Simulation summary

With r²SCAN, we obtain for Sn2Ni2NbSc (I-42d) a shear modulus of 78 GPa and a Young's modulus of 196 GPa.
With r²SCAN, we obtain for Al2InY2 (Cmmm) a shear modulus of 45 GPa and a Young's modulus of 112 GPa.
Calculations on Pt2SeS (P-4m2) with r²SCAN yield a shear modulus of 30 GPa and a Young's modulus of 82 GPa.
Calculations on Ta11WSi24 (C2) with r²SCAN yield a shear modulus of 157 GPa and a Young's modulus of 374 GPa.
With r²SCAN+rVV10, we obtain for ScInS3 (I41/amd) a shear modulus of 24 GPa and a Young's modulus of 64 GPa.
With r²SCAN+rVV10, we obtain for CdMg4Te5 (P3m1) a shear modulus of 13 GPa and a Young's modulus of 35 GPa.
Calculations on SnIr2Dy2 (C2/c) with r²SCAN yield a shear modulus of 40 GPa and a Young's modulus of 109 GPa.
With r²SCAN+rVV10, we obtain for KGe3As3 (Pnma) a shear modulus of 17 GPa and a Young's modulus of 39 GPa.
With r²SCAN+U, we obtain for Cu2NiTeO6 (I212121) a shear modulus of 66 GPa and a Young's modulus of 174 GPa.
Calculations on MoK2S4 (Pnma) with r²SCAN yield a shear modulus of 9 GPa and a Young's modulus of 22 GPa.
With r²SCAN, we obtain for Sn7Ag24Pd (Imm2) a shear modulus of 27 GPa and a Young's modulus of 73 GPa.
With r²SCAN, we obtain for GaZnAgSe3 (I-42d) a shear modulus of 22 GPa and a Young's modulus of 58 GPa.